First-principles data

Within DFT-r2SCAN, monoclinic Li2ZrO3 is found to have a nearest neighbours (Li–O) of 2.05 Å and a nearest neighbours (Zr–O) of 2.08 Å.
hexagonal SmH3 in P-3c1, trigonal was studied in DFT-r2SCAN, where its nearest neighbours (H–H) equals 2.18 Å and its nearest neighbours (Sm–H) equals 2.20 Å.
CaP6N12H4 in Cmce was studied in DFT-r2SCAN, where its nearest neighbours (N–H) equals 1.02 Å, its nearest neighbours (P–N) equals 1.59 Å and its nearest neighbours (Ca–N) equals 2.50 Å.
triclinic Ca2(Se2O5)(SeO3) in P-1, triclinic was studied in DFT-r2SCAN, where its nearest neighbours (Se–O) equals 1.65 Å and its nearest neighbours (Ca–O) equals 2.31 Å.
orthorhombic Pb3ZrTi2O9 in Pmm2, orthorhombic was studied in DFT-r2SCAN, where its nearest neighbours (Ti–O) equals 1.74 Å, its nearest neighbours (Zr–O) equals 1.95 Å and its nearest neighbours (Pb–O) equals 2.47 Å.
Within r²SCAN+U, triclinic ZnFeP2O7 in P-1, triclinic is found to have a nearest neighbours (P–O) of 1.51 Å, a nearest neighbours (Fe–O) of 1.97 Å and a nearest neighbours (Zn–O) of 1.99 Å.
Within DFT-r2SCAN, khatyrkite (CuAl2) is found to have a nearest neighbours (Cu–Cu) of 2.40 Å and a nearest neighbours (Cu–Al) of 2.56 Å.
monoclinic SrCa5Te6 in C2/m, monoclinic was studied in r²SCAN+rVV10, where its nearest neighbours (Ca–Te) equals 3.14 Å and its nearest neighbours (Sr–Te) equals 3.26 Å.
tetragonal Ta5As4 in I4/m, tetragonal was studied in DFT-r2SCAN, where its nearest neighbours (Ta–As) equals 2.63 Å.
trigonal Ca3Ga3NbSi2O14 in P321, trigonal was studied in DFT-r2SCAN, where its nearest neighbours (Si–O) equals 1.60 Å, its nearest neighbours (Ga–O) equals 1.83 Å, its nearest neighbours (Nb–O) equals 1.98 Å and its nearest neighbours (Ca–O) equals 2.35 Å.
matlockite-type SrBrF in P4/nmm was studied in DFT-r2SCAN, where its nearest neighbours (Sr–F) equals 2.51 Å and its nearest neighbours (Sr–Br) equals 3.23 Å.
cubic SrMnO3 in Pm-3m, cubic was studied in r²SCAN+U, where its nearest neighbours (Mn–O) equals 1.90 Å and its nearest neighbours (Sr–O) equals 2.69 Å.
Within DFT-r2SCAN, CuScAs2O7 in C2 is found to have a nearest neighbours (As–O) of 1.66 Å, a nearest neighbours (Sc–O) of 2.02 Å and a nearest neighbours (Cu–O) of 2.12 Å.
rhombohedral MgMn2SnO6 in R3, rhombohedral was studied in r²SCAN+U, where its nearest neighbours (Mn–O) equals 1.93 Å, its nearest neighbours (Sn–O) equals 2.03 Å and its nearest neighbours (Mg–O) equals 2.07 Å.
Within DFT-r2SCAN, rhombohedral GdZnPO in R-3m, rhombohedral is found to have a nearest neighbours (Gd–O) of 2.29 Å and a nearest neighbours (Zn–P) of 2.37 Å.
tetragonal V8Au in I4/mmm, tetragonal was studied in DFT-r2SCAN, where its nearest neighbours (V–V) equals 2.45 Å and its nearest neighbours (V–Au) equals 2.69 Å.
MgFeIrO6 in P-31c was studied in r²SCAN+U, where its nearest neighbours (Ir–O) equals 1.90 Å, its nearest neighbours (Fe–O) equals 2.02 Å and its nearest neighbours (Mg–O) equals 2.03 Å.
Within DFT-r2SCAN, monoclinic Ba2Cu2O3 in C2/m, monoclinic is found to have a nearest neighbours (Cu–O) of 1.76 Å and a nearest neighbours (Ba–O) of 2.55 Å.
Within r²SCAN+U, monoclinic CuCrF5 in C2/c, monoclinic is found to have a nearest neighbours (Cu–F) of 1.84 Å and a nearest neighbours (Cr–F) of 1.89 Å.
Within DFT-r2SCAN, orthorhombic Cs2Co3S4 in Ibam, orthorhombic is found to have a nearest neighbours (Co–S) of 2.30 Å and a nearest neighbours (Cs–S) of 3.56 Å.
monoclinic Ca2TiVO6 in P2_1/c, monoclinic was studied in r²SCAN+U, where its nearest neighbours (V–O) equals 1.88 Å, its nearest neighbours (Ti–O) equals 1.93 Å and its nearest neighbours (Ca–O) equals 2.34 Å.
Within DFT-r2SCAN, Ba3Bi2MgO9 in P-3m1 is found to have a nearest neighbours (Bi–O) of 2.05 Å, a nearest neighbours (Mg–O) of 2.10 Å and a nearest neighbours (Ba–O) of 2.94 Å.
Within r²SCAN+rVV10, orthorhombic HIO3 in P2_12_12_1, orthorhombic is found to have a nearest neighbours (H–O) of 1.00 Å and a nearest neighbours (I–O) of 1.80 Å.
Within DFT-r2SCAN, monoclinic EuTiO3Cl in C2/m, monoclinic is found to have a nearest neighbours (Ti–O) of 1.84 Å, a nearest neighbours (Eu–O) of 2.20 Å and a nearest neighbours (Eu–Cl) of 2.94 Å.